| formula | case | theory | remark | result |
|---|---|---|---|---|
| indium zinc oxide (amorphous, 1 In per 2 Zn) | O atom (bonded to 2 In and 2 Zn; 3.91 Å from the defect) at interstitial H (charge -1; as H on metal; nearest metals Zn at 1.6 Å, Zn at 1.7 Å, Zn at 3.2 Å, Zn at 3.2 Å and Zn at 3.2 Å) | LAK on r2SCAN geometries | such values missed their lab check; a learned potential made the glass; usually not the lowest form at this charge | ¹⁷O quadrupole coupling C_Q (eQV_zz/h) 1.64 MHz |
| amorphous In-Ga-Zn-O (In:Ga:Zn = 1:3:6) | O atom (bonded to 1 In, 1 Ga and 1 Zn; 2.91 Å from the defect) at interstitial H (charge -1; as H on metal; nearest metals Ga at 1.6 Å, Ga at 2.0 Å, Ga at 2.9 Å, In at 3.0 Å and Zn at 3.3 Å) | r2SCAN | such values missed their lab check; a learned potential made the glass; usually not the lowest form at this charge | ¹⁷O quadrupole coupling C_Q (eQV_zz/h) 4.76 MHz; EFG asymmetry parameter η 0.07 |
| gallium zinc oxide (amorphous, 1 Ga per 2 Zn) | O atom (bonded to 3 Zn; 3.07 Å from the defect) at interstitial H (charge -1; as H on metal; nearest metals Zn at 1.7 Å, Zn at 1.8 Å, Zn at 2.7 Å, Zn at 3.0 Å and Zn at 3.3 Å) | HSE06 on r2SCAN geometries | such values missed their lab check; a learned potential made the glass; usually not the lowest form at this charge; includes a lasting rearrangement of the glass | ¹⁷O quadrupole coupling C_Q (eQV_zz/h) 5.25 MHz |
| gallium zinc oxide (amorphous, 1 Ga per 5 Zn) | O atom (bonded to 1 Ga and 2 Zn at 1.82 to 2.04 Å), sample 3, generated by quenching, no defect introduced | r2SCAN with semicore states | such values missed their lab check; a learned potential made the glass; the sign means little, as η is near 1 | ¹⁷O quadrupole coupling C_Q (eQV_zz/h) 4.67 MHz |
| indium gallium oxide (amorphous, 2 In per 1 Ga) | O atom (bonded to 2 In and 1 Ga; 3.27 Å from the defect) at interstitial H (charge +1; as a hydroxyl; nearest metals In at 2.5 Å, In at 2.5 Å, In at 2.8 Å, In at 3.0 Å and In at 3.1 Å) | r2SCAN | such values missed their lab check; a learned potential made the glass | ¹⁷O quadrupole coupling C_Q (eQV_zz/h) 3.02 MHz; EFG asymmetry parameter η 0.32 |
| amorphous In-Ga-Zn-O (In:Ga:Zn = 2:1:3) | O atom (bonded to 1 In and 3 Zn at 1.93 to 2.19 Å), sample 7, generated by quenching, no defect introduced | LAK on r2SCAN geometries | such values missed their lab check; a learned potential made the glass | ¹⁷O quadrupole coupling C_Q (eQV_zz/h) -1.93 MHz |
| amorphous In-Ga-Zn-O (In:Ga:Zn = 1:1:4) | O atom (bonded to 1 Ga and 2 Zn; to 1 Ga and 3 Zn without the defect; 2.70 Å from the defect) at an O vacancy holding one H (charge +1; as H on metal; the missing O was bonded to 2 Ga and 2 Zn; nearest metals Ga at 1.8 Å, Ga at 1.9 Å, Zn at 2.5 Å, Zn at 2.7 Å and Zn at 3.3 Å) | r2SCAN | such values missed their lab check; a learned potential made the glass; includes a lasting rearrangement of the glass | ¹⁷O quadrupole coupling C_Q (eQV_zz/h) 4.54 MHz; EFG asymmetry parameter η 0.17 |
| amorphous In-Ga oxide (In:Ga = 1:2) | O atom (bonded to 1 In and 2 Ga; 3.76 Å from the defect) at an O vacancy holding two H (charge +2; as one H on metal and a hydroxyl; the missing O was bonded to 2 In and 1 Ga; nearest metals Ga at 1.9 Å, In at 2.7 Å, Ga at 3.0 Å, Ga at 3.2 Å and In at 3.4 Å) | HSE06 on r2SCAN geometries | such values missed their lab check; a learned potential made the glass | ¹⁷O quadrupole coupling C_Q (eQV_zz/h) 5.96 MHz |
| amorphous Ga-Zn oxide (Ga:Zn = 1:1) | O atom (bonded to 2 Ga and 1 Zn; 2.67 Å from the defect) (the lower in coupling of 2 such) at an O vacancy (charge 0; the missing O was bonded to 3 Ga; nearest metals Ga at 1.6 Å, Ga at 1.7 Å, Ga at 2.4 Å, Zn at 3.0 Å and Zn at 3.4 Å) | r2SCAN | such values missed their lab check; a learned potential made the glass | ¹⁷O quadrupole coupling C_Q (eQV_zz/h) 5.93 MHz; EFG asymmetry parameter η 0.81 |
| am-InGaZnO₄ | O atom (bonded to 2 In and 2 Ga; 2.78 Å from the defect) at an O vacancy (charge +2; the missing O was bonded to 2 Ga and 1 Zn; nearest metals Zn at 2.1 Å, Ga at 2.4 Å, Zn at 2.9 Å, Ga at 2.9 Å and In at 3.1 Å) | HSE06 on r2SCAN geometries | such values missed their lab check; a learned potential made the glass; the sign means little, as η is near 1 | ¹⁷O quadrupole coupling C_Q (eQV_zz/h) -3.70 MHz |
| indium gallium oxide (amorphous, 1 In per 5 Ga) | O atom (bonded to 3 Ga; 3.30 Å from the defect) at an O vacancy (charge +2; the missing O was bonded to 1 In and 2 Ga; nearest metals Ga at 2.2 Å, Ga at 2.4 Å, Ga at 2.8 Å, Ga at 2.8 Å and In at 2.9 Å) | r2SCAN | such values missed their lab check; a learned potential made the glass | ¹⁷O quadrupole coupling C_Q (eQV_zz/h) 4.23 MHz; EFG asymmetry parameter η 0.41 |
| gallium zinc oxide (amorphous, 5 Ga per 1 Zn) | O atom (bonded to 3 Ga; 2.47 Å from the defect) at an O vacancy with two H 2.7 and 4.2 Å away (charge +2; as one H on metal and a hydroxyl; the missing O was bonded to 3 Ga; the metals nearest to the vacant site are Ga at 2.0 Å, Ga at 2.1 Å, Ga at 2.4 Å, Ga at 2.8 Å and Ga at 3.4 Å) | r2SCAN | such values missed their lab check; a learned potential made the glass | ¹⁷O quadrupole coupling C_Q (eQV_zz/h) 5.51 MHz; EFG asymmetry parameter η 0.26 |
| amorphous In-Ga-Zn oxide (In:Ga:Zn = 3:2:1) | O atom (bonded to 2 Ga and 1 Zn; to 2 Ga and 2 Zn without the defect; 3.66 Å from the defect) at interstitial H (charge -1; as a hydroxyl; nearest metals Ga at 2.4 Å, In at 2.8 Å, Zn at 2.9 Å, Zn at 3.0 Å and Ga at 3.6 Å) | LAK on r2SCAN geometries | such values missed their lab check; a learned potential made the glass; it may ionize in a larger cell; metals trap two of the electrons, and in HSE06 such forms are almost never as stable as charge +1; includes a lasting rearrangement of the glass; the sign means little, as η is near 1 | ¹⁷O quadrupole coupling C_Q (eQV_zz/h) -3.45 MHz |
| amorphous In-Ga-Zn-O (In:Ga:Zn = 1:3:2) | O atom (bonded to 1 In and 2 Ga; 3.14 Å from the defect) at an O vacancy holding one H (charge -1; as H on metal; the missing O was bonded to 2 Ga and 1 Zn; nearest metals Ga at 1.5 Å, Ga at 1.6 Å, Zn at 2.0 Å, Ga at 3.5 Å and Zn at 3.5 Å) | LAK on r2SCAN geometries | such values missed their lab check; a learned potential made the glass; metals trap two of the electrons, and in HSE06 such forms are almost never as stable as charge +1 | ¹⁷O quadrupole coupling C_Q (eQV_zz/h) 4.54 MHz |
| amorphous In-Ga-Zn oxide (In:Ga:Zn = 1:2:1) | O atom (bonded to 1 In, 2 Ga and 1 Zn; 3.22 Å from the defect) at interstitial H (charge -1; as H on metal; nearest metals Ga at 1.6 Å, Ga at 2.7 Å, Ga at 2.9 Å, Zn at 3.2 Å and Zn at 3.4 Å) | r2SCAN | such values missed their lab check; a learned potential made the glass; usually not the lowest form at this charge | ¹⁷O quadrupole coupling C_Q (eQV_zz/h) 1.85 MHz; EFG asymmetry parameter η 0.83 |
| indium zinc oxide (amorphous, 5 In per 1 Zn) | O atom (bonded to 3 In; to 4 In without the defect; 3.02 Å from the defect) at an O vacancy holding one H (charge -1; as H on metal; the missing O was bonded to 3 In; nearest metals In at 1.9 Å, In at 2.0 Å, In at 3.4 Å, In at 3.5 Å and Zn at 3.5 Å) | HSE06 on r2SCAN geometries | such values missed their lab check; a learned potential made the glass; it may ionize in a larger cell; metals trap two of the electrons, and in HSE06 such forms are almost never as stable as charge +1 | ¹⁷O quadrupole coupling C_Q (eQV_zz/h) 5.35 MHz |
| amorphous In-Ga oxide (In:Ga = 3:1) | O atom (bonded to 3 In and 1 Ga; 3.44 Å from the defect) at interstitial H (charge -1; as H on metal; nearest metals Ga at 1.7 Å, In at 2.0 Å, Ga at 2.6 Å, In at 3.6 Å and Ga at 3.7 Å) | LAK on r2SCAN geometries | such values missed their lab check; a learned potential made the glass; usually not the lowest form at this charge | ¹⁷O quadrupole coupling C_Q (eQV_zz/h) 2.51 MHz |
| amorphous In-Ga-Zn-O (In:Ga:Zn = 4:1:1) | O atom (bonded to 2 In and 2 Zn; 3.53 Å from the defect) at interstitial H (charge +1; as a hydroxyl; nearest metals In at 2.5 Å, Zn at 2.5 Å, In at 2.6 Å, In at 2.8 Å and In at 3.0 Å) | r2SCAN | such values missed their lab check; a learned potential made the glass | ¹⁷O quadrupole coupling C_Q (eQV_zz/h) -2.03 MHz; EFG asymmetry parameter η 0.41 |
| amorphous In-Ga-Zn-O (In:Ga:Zn = 1:4:1) | O atom (bonded to 1 In, 2 Ga and 1 Zn; 2.96 Å from the defect) at an O vacancy holding one H (charge +1; as H on metal; the missing O was bonded to 1 In and 2 Ga; nearest metals Ga at 1.8 Å, Ga at 1.9 Å, In at 2.4 Å, Ga at 3.2 Å and Ga at 3.5 Å) | HSE06 on r2SCAN geometries | such values missed their lab check; a learned potential made the glass | ¹⁷O quadrupole coupling C_Q (eQV_zz/h) -4.50 MHz |
| amorphous In-Zn oxide (In:Zn = 2:1) | O atom (bonded to 4 In; 3.28 Å from the defect) at an O vacancy with one H 3.7 Å away (charge -1; as H on metal; the missing O was bonded to 1 In and 2 Zn; the metals nearest to the vacant site are Zn at 1.7 Å, In at 1.8 Å, Zn at 1.8 Å, Zn at 3.0 Å and In at 3.4 Å) | HSE06 on r2SCAN geometries | such values missed their lab check; a learned potential made the glass; it may ionize in a larger cell; metals trap two of the electrons, and in HSE06 such forms are almost never as stable as charge +1 | ¹⁷O quadrupole coupling C_Q (eQV_zz/h) -2.47 MHz |
| amorphous In-Ga-Zn-O (In:Ga:Zn = 1:1:2) | O atom (bonded to 2 In and 2 Zn at 1.99 to 2.32 Å), sample 7, generated by quenching, no defect introduced | LAK on r2SCAN geometries | such values missed their lab check; a learned potential made the glass | ¹⁷O quadrupole coupling C_Q (eQV_zz/h) 1.61 MHz |
| amorphous In-Ga-Zn-O (In:Ga:Zn = 2:1:2) | O atom (bonded to 2 In and 2 Ga; 2.79 Å from the defect) at an O vacancy holding one H (charge +1; as H on metal; the missing O was bonded to 2 In and 1 Zn; nearest metals In at 2.1 Å, Zn at 2.5 Å, Zn at 2.6 Å, In at 2.7 Å and Zn at 3.2 Å) | LAK on r2SCAN geometries | such values missed their lab check; a learned potential made the glass | ¹⁷O quadrupole coupling C_Q (eQV_zz/h) 2.75 MHz |
| amorphous In2O3 | O atom (bonded to 4 In at 2.13 to 2.23 Å), defect-free, quenched sample 7 | LAK on r2SCAN geometries | such values missed their lab check; a learned potential made the glass | ¹⁷O quadrupole coupling C_Q (eQV_zz/h) 1.18 MHz |
| indium gallium oxide (amorphous, 1 In per 1 Ga) | O atom (bonded to 1 In and 2 Ga; 2.06 Å from the defect) at an O vacancy (charge +2; the missing O was bonded to 1 In and 2 Ga; nearest metals Ga at 1.8 Å, In at 1.9 Å, Ga at 2.9 Å, Ga at 3.2 Å and In at 3.7 Å) | HSE06 on r2SCAN geometries | such values missed their lab check; a learned potential made the glass | ¹⁷O quadrupole coupling C_Q (eQV_zz/h) 6.41 MHz |
| gallium zinc oxide (amorphous, 2 Ga per 1 Zn) | O atom (bonded to 3 Ga; 3.81 Å from the defect) at interstitial H (charge -1; as a hydroxyl; nearest metals Ga at 2.4 Å, Zn at 2.5 Å, Zn at 3.1 Å, Ga at 3.1 Å and Zn at 3.2 Å) | LAK on r2SCAN geometries | such values missed their lab check; a learned potential made the glass; it may ionize in a larger cell; metals trap two of the electrons | ¹⁷O quadrupole coupling C_Q (eQV_zz/h) 4.40 MHz |
| amorphous In-Ga-Zn-O (In:Ga:Zn = 4:2:3) | O atom (bonded to 1 In, 1 Ga and 1 Zn; 3.65 Å from the defect) at an O vacancy holding one H (charge -1; as H on metal; the missing O was bonded to 2 In and 2 Zn; nearest metals In at 1.7 Å, In at 2.1 Å, Zn at 2.3 Å, Zn at 2.3 Å and In at 3.2 Å) | r2SCAN | such values missed their lab check; a learned potential made the glass; metals trap two of the electrons, and in HSE06 such forms are almost never as stable as charge +1 | ¹⁷O quadrupole coupling C_Q (eQV_zz/h) 3.90 MHz; EFG asymmetry parameter η 0.45 |
| amorphous In-Ga-Zn-O (In:Ga:Zn = 5:1:6) | O atom (bonded to 3 In and 1 Ga; 3.04 Å from the defect) at an O vacancy (charge +2; the missing O was bonded to 3 In; nearest metals In at 2.1 Å, In at 2.3 Å, In at 2.4 Å, In at 3.0 Å and In at 3.2 Å) | r2SCAN | such values missed their lab check; a learned potential made the glass | ¹⁷O quadrupole coupling C_Q (eQV_zz/h) -1.98 MHz; EFG asymmetry parameter η 0.66 |
| am-Ga₂O₃ | O atom (bonded to 3 Ga at 1.85 to 1.91 Å) (the lower in coupling of 2 such), sample 6, generated by quenching, no defect introduced | r2SCAN with semicore states | such values missed their lab check; a learned potential made the glass | ¹⁷O quadrupole coupling C_Q (eQV_zz/h) 5.97 MHz |
| amorphous In-Ga-Zn-O (In:Ga:Zn = 3:1:2) | O atom (bonded to 1 In, 1 Ga and 1 Zn; 3.18 Å from the defect) at an O vacancy holding one H (charge -1; as H on metal; the missing O was bonded to 1 In, 1 Ga and 2 Zn; nearest metals Ga at 2.0 Å, Zn at 2.1 Å, Zn at 2.1 Å, In at 2.5 Å and Ga at 3.3 Å) | r2SCAN | such values missed their lab check; a learned potential made the glass; it may ionize in a larger cell; metals trap two of the electrons, and in HSE06 such forms are almost never as stable as charge +1 | ¹⁷O quadrupole coupling C_Q (eQV_zz/h) 4.54 MHz; EFG asymmetry parameter η 0.13 |
| amorphous In-Ga-Zn-O (In:Ga:Zn = 10:1:1) | O atom (bonded to 3 In and 1 Zn; 3.80 Å from the defect) at interstitial H (charge -1; as a hydroxyl; nearest metals In at 2.7 Å, In at 2.8 Å, Zn at 2.9 Å, In at 3.2 Å and In at 3.3 Å) | LAK on r2SCAN geometries | such values missed their lab check; a learned potential made the glass; it may ionize in a larger cell; metals trap two of the electrons, and in HSE06 such forms are almost never as stable as charge +1; the sign means little, as η is near 1 | ¹⁷O quadrupole coupling C_Q (eQV_zz/h) 1.62 MHz |
| amorphous In-Ga-Zn oxide (In:Ga:Zn = 2:3:1) | O atom (bonded to 1 In and 2 Ga; 3.96 Å from the defect) at an O vacancy holding one H (charge -1; as H on metal; the missing O was bonded to 2 In and 2 Ga; nearest metals In at 1.6 Å, In at 2.1 Å, Ga at 2.2 Å, Ga at 2.3 Å and Zn at 3.4 Å) | HSE06 on r2SCAN geometries | such values missed their lab check; a learned potential made the glass; metals trap two of the electrons, and in HSE06 such forms are almost never as stable as charge +1 | ¹⁷O quadrupole coupling C_Q (eQV_zz/h) 5.08 MHz |
| amorphous In-Ga-Zn oxide (In:Ga:Zn = 3:1:1) | O atom (bonded to 1 In, 1 Ga and 1 Zn at 1.87 to 2.03 Å), defect-free, quenched sample 8 | r2SCAN with semicore states | such values missed their lab check; a learned potential made the glass | ¹⁷O quadrupole coupling C_Q (eQV_zz/h) 4.69 MHz |